First-principles data

1. amorphous InGaZnO4 quenched at 3 K/ps, O atom (bonded to 3 In and 1 Zn; 2.67 Å from the defect) at interstitial H (charge -1; as H on metal; nearest metals In at 1.8 Å, Zn at 1.9 Å, Zn at 2.1 Å, Zn at 2.3 Å and In at 3.2 Å): DFT (r2SCAN) (remark: not checked against measurements; a learned potential made the glass; usually not the lowest form at this charge; includes a lasting rearrangement of the glass; without the cell's charged background, about 0.2 eV higher per unit of positive charge; with the core hole its sign may differ) initial-state oxygen 1s core-electron binding energy minus its mean value in the film without defects -0.13 eV, defect-induced initial-state shift in the O 1s binding energy of the same atom 0.10 eV
2. a-In–Ga–Zn–O with cation ratio In:Ga:Zn = 2:3:1, O atom (bonded to 2 In and 1 Ga; 3.22 Å from the defect) at interstitial H (charge +1; as a hydroxyl; nearest metals Ga at 2.4 Å, Zn at 2.8 Å, In at 2.8 Å, In at 3.4 Å and In at 3.5 Å): DFT (r2SCAN) (remark: not checked against measurements; a learned potential made the glass; without the cell's charged background, about 0.2 eV higher per unit of positive charge; with the core hole its sign may differ) initial-state oxygen 1s core-electron binding energy minus its mean value in the film without defects -0.02 eV, defect-induced initial-state shift in the O 1s binding energy of the same atom 0.14 eV
3. a-In-Ga-O (cation ratio In:Ga = 2:1), O vacancy (charge +2): DFT (r2SCAN) (remark: not checked against measurements; a learned potential made the glass; without the cell's charged background, about 0.2 eV higher per unit of positive charge; with the core hole its sign may differ; some sites aren't minima in HSE06; some sites include a lasting rearrangement of the glass) initial-state ΔEB(O 1s) (mean for the defect's O neighbors within 4 Å, referenced to the same atoms in the defect-free cell, averaged over 7 sites) 0.23 eV, initial-state O 1s core-level shift (CLS) in binding energy, averaged over O within a 4 Å radius of the defect versus the same atoms in the pristine host, lowest among 7 defect sites 0.13 eV, ΔBE(O 1s) (initial state, with defect minus without for the same atoms, mean over O at r ≤ 4 Å from the defect, max over 7 sites) 0.33 eV
4. amorphous In-Ga-Zn oxide (In:Ga:Zn = 4:2:3), O atom (bonded to 2 In and 2 Zn; 3.26 Å from the defect) at an O vacancy (charge 0; the missing O was bonded to 3 In and 1 Zn; nearest metals In at 1.7 Å, In at 2.1 Å, Zn at 2.4 Å, In at 2.7 Å and Zn at 3.1 Å): DFT (r2SCAN) (remark: not checked against measurements; a learned potential made the glass; it may ionize in a larger cell; with the core hole its sign may differ) initial-state oxygen 1s core-electron binding energy minus its mean value in the film without defects 0.42 eV, defect-induced initial-state shift in the O 1s binding energy of the same atom 0.16 eV
5. amorphous In-Ga-Zn oxide (In:Ga:Zn = 5:1:3), O atom (bonded to 3 In and 1 Ga; 2.88 Å from the defect) at an O vacancy (charge +2; the missing O was bonded to 3 In and 1 Zn; nearest metals In at 2.3 Å, In at 2.7 Å, Zn at 2.7 Å, In at 2.8 Å and In at 3.4 Å): DFT (r2SCAN) (remark: not checked against measurements; a learned potential made the glass; includes a lasting rearrangement of the glass; without the cell's charged background, about 0.2 eV higher per unit of positive charge; with the core hole its sign may differ) initial-state oxygen 1s core-electron binding energy minus its mean value in the film without defects 0.23 eV, defect-induced initial-state shift in the O 1s binding energy of the same atom 0.46 eV
6. a-Ga-Zn-O (cation ratio Ga:Zn = 5:1), O atom (bonded to 2 Ga and 1 Zn; 3.08 Å from the defect) at an O vacancy (charge +2; the missing O was bonded to 2 Ga and 2 Zn; nearest metals Ga at 2.2 Å, Ga at 2.4 Å, Zn at 2.5 Å, Zn at 2.7 Å and Ga at 3.0 Å): DFT (r2SCAN) (remark: not checked against measurements; a learned potential made the glass; includes a lasting rearrangement of the glass; without the cell's charged background, about 0.2 eV higher per unit of positive charge; with the core hole its sign may differ) initial-state oxygen 1s core-electron binding energy minus its mean value in the film without defects 0.43 eV, defect-induced initial-state shift in the O 1s binding energy of the same atom 0.24 eV
7. a-In-Ga-O (cation ratio In:Ga = 1:2), O atom (bonded to 3 Ga; 2.45 Å from the defect) at an O vacancy holding two H (charge 0; as two H on metals; the missing O was bonded to 4 Ga; nearest metals Ga at 1.6 Å, Ga at 2.1 Å, Ga at 2.3 Å, Ga at 2.3 Å and Ga at 3.2 Å): DFT (r2SCAN) (remark: not checked against measurements; a learned potential made the glass; with the core hole its sign may differ) initial-state oxygen 1s core-electron binding energy minus its mean value in the film without defects 0.37 eV, defect-induced initial-state shift in the O 1s binding energy of the same atom 0.29 eV
8. a-In–Ga–Zn–O with cation ratio In:Ga:Zn = 3:1:1, O atom (bonded to 4 In; 3.74 Å from the defect) at interstitial H (charge +1; as a hydroxyl; nearest metals Zn at 2.4 Å, Zn at 2.4 Å, In at 2.6 Å, Zn at 2.8 Å and Zn at 2.9 Å): DFT (r2SCAN) (remark: not checked against measurements; a learned potential made the glass; without the cell's charged background, about 0.2 eV higher per unit of positive charge; with the core hole its sign may differ) initial-state oxygen 1s core-electron binding energy minus its mean value in the film without defects 0.44 eV, defect-induced initial-state shift in the O 1s binding energy of the same atom 0.08 eV
9. a-Ga-Zn-O (cation ratio Ga:Zn = 1:1), O atom (bonded to 1 Ga and 2 Zn; 3.27 Å from the defect) at an O vacancy holding one H (charge -1; as H on metal; the missing O was bonded to 2 Ga and 2 Zn; nearest metals Ga at 1.3 Å, Zn at 1.8 Å, Zn at 2.1 Å, Zn at 3.2 Å and Zn at 3.4 Å): DFT (r2SCAN) (remark: not checked against measurements; a learned potential made the glass; metals trap two of the electrons, and in HSE06 such forms are almost never as stable as charge +1; without the cell's charged background, about 0.2 eV higher per unit of positive charge; with the core hole its sign may differ) initial-state oxygen 1s core-electron binding energy minus its mean value in the film without defects -0.94 eV, defect-induced initial-state shift in the O 1s binding energy of the same atom -0.52 eV
10. Ga2O3 in the amorphous state, O atom (bonded to 3 Ga; 2.69 Å from the defect) at an O vacancy (charge +2; the missing O was bonded to 4 Ga; nearest metals Ga at 2.1 Å, Ga at 2.2 Å, Ga at 2.3 Å, Ga at 2.4 Å and Ga at 3.3 Å): DFT (r2SCAN) (remark: not checked against measurements; a learned potential made the glass; without the cell's charged background, about 0.2 eV higher per unit of positive charge; with the core hole its sign may differ) initial-state oxygen 1s core-electron binding energy minus its mean value in the film without defects 0.40 eV, defect-induced initial-state shift in the O 1s binding energy of the same atom 0.34 eV
11. a-In–Ga–Zn–O with cation ratio In:Ga:Zn = 3:1:2, O atom (bonded to 3 In and 1 Zn; 3.17 Å from the defect) at an O vacancy holding one H (charge +1; as H on metal; the missing O was bonded to 4 In; nearest metals In at 2.1 Å, In at 2.3 Å, In at 2.3 Å, In at 2.5 Å and Ga at 3.5 Å): DFT (r2SCAN) (remark: not checked against measurements; a learned potential made the glass; without the cell's charged background, about 0.2 eV higher per unit of positive charge; with the core hole its sign may differ) initial-state oxygen 1s core-electron binding energy minus its mean value in the film without defects -0.05 eV, defect-induced initial-state shift in the O 1s binding energy of the same atom 0.09 eV
12. a-In–Ga–Zn–O with cation ratio In:Ga:Zn = 2:1:1, O atom (bonded to 1 In, 1 Ga and 2 Zn; 3.17 Å from the defect) at interstitial H (charge +1; as a hydroxyl; nearest metals Ga at 2.5 Å, Zn at 2.6 Å, In at 2.7 Å, Zn at 2.8 Å and In at 3.0 Å): DFT (r2SCAN) (remark: not checked against measurements; a learned potential made the glass; includes a lasting rearrangement of the glass; without the cell's charged background, about 0.2 eV higher per unit of positive charge; with the core hole its sign may differ) initial-state oxygen 1s core-electron binding energy minus its mean value in the film without defects 0.42 eV, defect-induced initial-state shift in the O 1s binding energy of the same atom 0.28 eV
13. a-Ga-Zn-O (cation ratio Ga:Zn = 1:2), O atom (bonded to 3 Zn; 3.13 Å from the defect) at interstitial H (charge -1; as H on metal; nearest metals Ga at 1.6 Å, Zn at 1.8 Å, Zn at 2.8 Å, Ga at 2.9 Å and Ga at 2.9 Å): DFT (r2SCAN) (remark: not checked against measurements; a learned potential made the glass; usually not the lowest form at this charge; without the cell's charged background, about 0.2 eV higher per unit of positive charge; with the core hole its sign may differ) initial-state oxygen 1s core-electron binding energy minus its mean value in the film without defects -0.58 eV, defect-induced initial-state shift in the O 1s binding energy of the same atom 0.06 eV
14. amorphous In-Ga-Zn oxide (In:Ga:Zn = 5:1:6), O atom (bonded to 3 In and 1 Zn; to 3 In without the defect; 3.34 Å from the defect) at an O vacancy (charge 0; the missing O was bonded to 4 In; nearest metals In at 1.5 Å, In at 2.1 Å, In at 2.2 Å, In at 2.6 Å and Zn at 3.7 Å): DFT (r2SCAN) (remark: not checked against measurements; a learned potential made the glass; with the core hole its sign may differ) initial-state oxygen 1s core-electron binding energy minus its mean value in the film without defects -0.35 eV, defect-induced initial-state shift in the O 1s binding energy of the same atom 0.02 eV
15. a-In-Zn-O (cation ratio In:Zn = 1:2), O atom (bonded to 3 In and 1 Zn; 2.69 Å from the defect) at an O vacancy holding one H (charge -1; as H on metal; the missing O was bonded to 1 In and 2 Zn; nearest metals Zn at 1.8 Å, Zn at 2.0 Å, In at 2.2 Å, In at 3.2 Å and Zn at 3.3 Å): DFT (r2SCAN) (remark: not checked against measurements; a learned potential made the glass; it may ionize in a larger cell; metals trap two of the electrons, and in HSE06 such forms are almost never as stable as charge +1; without the cell's charged background, about 0.2 eV higher per unit of positive charge; with the core hole its sign may differ) initial-state oxygen 1s core-electron binding energy minus its mean value in the film without defects 0.32 eV, defect-induced initial-state shift in the O 1s binding energy of the same atom 0.20 eV
16. a-In–Ga–Zn–O with cation ratio In:Ga:Zn = 4:1:1, O atom (bonded to 3 In; to 3 In and 1 Zn without the defect; 2.79 Å from the defect) at interstitial H (charge -1; as H on metal; nearest metals Zn at 1.6 Å, In at 1.8 Å, In at 3.0 Å, Ga at 3.2 Å and In at 3.2 Å): DFT (r2SCAN) (remark: not checked against measurements; a learned potential made the glass; usually not the lowest form at this charge; without the cell's charged background, about 0.2 eV higher per unit of positive charge; with the core hole its sign may differ) initial-state oxygen 1s core-electron binding energy minus its mean value in the film without defects -0.10 eV, defect-induced initial-state shift in the O 1s binding energy of the same atom -0.27 eV
17. a-In–Ga–Zn–O with cation ratio In:Ga:Zn = 2:1:2, O atom (bonded to 3 In; 3.74 Å from the defect) at an O vacancy (charge +2; the missing O was bonded to 2 In and 2 Zn; nearest metals Zn at 1.8 Å, In at 2.3 Å, Zn at 2.9 Å, In at 2.9 Å and Zn at 3.2 Å): DFT (r2SCAN) (remark: not checked against measurements; a learned potential made the glass; without the cell's charged background, about 0.2 eV higher per unit of positive charge; with the core hole its sign may differ) initial-state oxygen 1s core-electron binding energy minus its mean value in the film without defects -0.46 eV, defect-induced initial-state shift in the O 1s binding energy of the same atom 0.00 eV
18. amorphous In-Ga-Zn oxide (In:Ga:Zn = 1:1:2), O atom (bonded to 1 In, 1 Ga and 2 Zn; 3.04 Å from the defect) at an O vacancy (charge 0; the missing O was bonded to 1 Ga and 2 Zn; nearest metals Ga at 1.5 Å, Zn at 1.6 Å, Zn at 1.7 Å, Zn at 3.2 Å and Ga at 3.3 Å): DFT (r2SCAN) (remark: not checked against measurements; a learned potential made the glass; with the core hole its sign may differ) initial-state oxygen 1s core-electron binding energy minus its mean value in the film without defects -0.04 eV, defect-induced initial-state shift in the O 1s binding energy of the same atom 0.00 eV
19. a-In–Ga–Zn–O with cation ratio In:Ga:Zn = 3:2:1, O atom (bonded to 3 In and 1 Ga; 3.27 Å from the defect) at interstitial H (charge -1; as H on metal; nearest metals Ga at 1.6 Å, In at 2.5 Å, In at 2.7 Å, Ga at 3.2 Å and Ga at 3.3 Å): DFT (r2SCAN) (remark: not checked against measurements; a learned potential made the glass; usually not the lowest form at this charge; includes a lasting rearrangement of the glass; without the cell's charged background, about 0.2 eV higher per unit of positive charge; with the core hole its sign may differ) initial-state oxygen 1s core-electron binding energy minus its mean value in the film without defects 0.50 eV, defect-induced initial-state shift in the O 1s binding energy of the same atom 0.19 eV
20. a-In–Ga–Zn–O with cation ratio In:Ga:Zn = 1:1:4, O atom (bonded to 1 In and 2 Zn; 2.98 Å from the defect) at interstitial H (charge -1; as a hydroxyl; nearest metals Zn at 2.5 Å, Zn at 2.5 Å, Zn at 2.5 Å, Zn at 2.6 Å and Zn at 3.1 Å): DFT (r2SCAN) (remark: not checked against measurements; a learned potential made the glass; metals trap two of the electrons, and in HSE06 such forms are almost never as stable as charge +1; without the cell's charged background, about 0.2 eV higher per unit of positive charge; with the core hole its sign may differ) initial-state oxygen 1s core-electron binding energy minus its mean value in the film without defects -0.66 eV, defect-induced initial-state shift in the O 1s binding energy of the same atom -0.04 eV
21. a-In-Zn-O (cation ratio In:Zn = 2:1), O atom (bonded to 4 In; 3.28 Å from the defect) at interstitial H (charge +1; as a hydroxyl; nearest metals In at 2.6 Å, Zn at 2.6 Å, In at 2.7 Å, In at 3.1 Å and In at 3.2 Å): DFT (r2SCAN) (remark: not checked against measurements; a learned potential made the glass; includes a lasting rearrangement of the glass; without the cell's charged background, about 0.2 eV higher per unit of positive charge; with the core hole its sign may differ) initial-state oxygen 1s core-electron binding energy minus its mean value in the film without defects -0.04 eV, defect-induced initial-state shift in the O 1s binding energy of the same atom -0.17 eV
22. a-In-Ga-O (cation ratio In:Ga = 1:1), O atom (bonded to 1 In and 3 Ga; 2.74 Å from the defect) at interstitial H (charge -1; as a hydroxyl; nearest metals Ga at 2.4 Å, Ga at 2.4 Å, Ga at 2.6 Å, In at 2.9 Å and In at 3.1 Å): DFT (r2SCAN) (remark: not checked against measurements; a learned potential made the glass; it may ionize in a larger cell; metals trap two of the electrons, and in HSE06 such forms are almost never as stable as charge +1; includes a lasting rearrangement of the glass; without the cell's charged background, about 0.2 eV higher per unit of positive charge; with the core hole its sign may differ) initial-state oxygen 1s core-electron binding energy minus its mean value in the film without defects 0.39 eV, defect-induced initial-state shift in the O 1s binding energy of the same atom 0.30 eV
23. a-In-Ga-O (cation ratio In:Ga = 1:5), O atom (bonded to 3 Ga; 3.16 Å from the defect) at an O vacancy holding one H (charge -1; as H on metal; the missing O was bonded to 3 Ga; nearest metals Ga at 1.6 Å, In at 1.8 Å, Ga at 2.1 Å, Ga at 3.1 Å and Ga at 3.4 Å): DFT (r2SCAN) (remark: not checked against measurements; a learned potential made the glass; metals trap two of the electrons, and in HSE06 such forms are almost never as stable as charge +1; without the cell's charged background, about 0.2 eV higher per unit of positive charge; with the core hole its sign may differ) initial-state oxygen 1s core-electron binding energy minus its mean value in the film without defects -0.31 eV, defect-induced initial-state shift in the O 1s binding energy of the same atom -0.45 eV
24. a-Ga-Zn-O (cation ratio Ga:Zn = 1:5), O atom (bonded to 4 Zn; 3.09 Å from the defect) at an O vacancy (charge +2; the missing O was bonded to 1 Ga and 3 Zn; nearest metals Zn at 2.1 Å, Zn at 2.2 Å, Zn at 2.3 Å, Ga at 2.4 Å and Zn at 3.5 Å): DFT (r2SCAN) (remark: not checked against measurements; a learned potential made the glass; includes a lasting rearrangement of the glass; without the cell's charged background, about 0.2 eV higher per unit of positive charge; with the core hole its sign may differ) initial-state oxygen 1s core-electron binding energy minus its mean value in the film without defects 0.67 eV, defect-induced initial-state shift in the O 1s binding energy of the same atom 0.34 eV